Simulation summary

(111) Ba2O6WZn surface [Fm-3m, #225], outermost layer half a plane of Zn, subsurface BaO3, from the bulk band edges / HSE / electron affinity 0.98 eV
AlInMgTe4 [I-4, #82], hydrogen interstitial, defect formation energy minimized over growth conditions / r2SCAN+rVV10 with HSE06 band edges / formation energy for EF in the middle of the band gap 1.71 eV
ordered Hf0.5Zr0.5O2 [P2_1, #4], sulfur substitutional on oxygen, site 2a: 0.43 0.14 0.37 / DD-RSH-CAM (remark: further charges may be stable) / trap level Et − Ev (4+/2+) 2.12 eV / trap depth Ec − Et (4+/2+) 4.61 eV / trap level Et − Ev (2+/0) 2.68 eV / trap depth Ec − Et (2+/0) 4.06 eV / trap level Et − Ev (0/1-) 5.99 eV / trap depth Ec − Et (0/1-) 0.75 eV
AgInTeS [Cc], Sr on Ag's site / HSE / trap level Et − Ev (1+/0) 1.14 eV / trap depth Ec − Et (1+/0) 0.01 eV